hydroxylated wurtzite ZnO(0001), with 5.6 bridging OH per nm², surface O atom (bonded to H and 2 Zn; accepting an H bond from O; 0.2 Å above the adsorbate-free surface's top heavy atom) beside intact adsorbed H2O, coverage 0.92 per nm²; r2SCAN+rVV10 (remark: the slab has an unscreened polarization field; a bond of the surface opens); O-H bond distance 0.96 Å; length of the shortest oxygen–zinc bond 2.05 Å; length of the longest oxygen–zinc bond 2.16 Å; H···acceptor distance of the hydrogen bond accepted from O 1.66 Å